First-principles data

Ga2Al2GeO8 (C2/m), neutral O vacancy defect (next to 2 Al and 1 Ge), 39-atom supercell, elemental reference states / DFT (PBEsol) / E_form 5.21 eV
TiNb3C2N2 (P-6m2), neutral C vacancy defect, 32-atom supercell, elemental reference states / r2SCAN meta-GGA / E_form 1.14 eV
Mg2BiVO6 (Pnma), neutral Bi-on-V antisite, 40-atom cell, from the pure elements / DFT (PBE) (remark: doubtful) / E_form 7.67 eV
ordered Hf0.5Ti0.5SnS4 (P3m1), neutral S vacancy defect (site 4 of 8), 36-atom supercell, elemental reference states / PET-OMAD-S (machine-learned potential) (remark: doubtful: it includes the strain energy of another functional's geometry) / E_form 1.53 eV
2H-WSe2, neutral Se vacancy defect, 24-site supercell, μ_W at the W-rich limit / PBE+D3(BJ) / E_form 2.38 eV
chalcopyrite CuAlSe2, neutral Se vacancy defect, 32-atom supercell, elemental reference states / r2SCAN meta-GGA (remark: doubtful: it includes the strain energy of another functional's geometry) / E_form 3.67 eV
PtPd5GeSi2 (P1), neutral Si vacancy defect (next to 8 Pd and 1 Pt), 27-atom supercell, elemental reference states / DFT (PBEsol) / E_form 3.17 eV
PbSiGe2 (R3m), neutral Pb vacancy defect, 28-atom supercell, elemental reference states / DFT-LDA (remark: doubtful: it includes the strain energy of another functional's geometry) / E_form 2.16 eV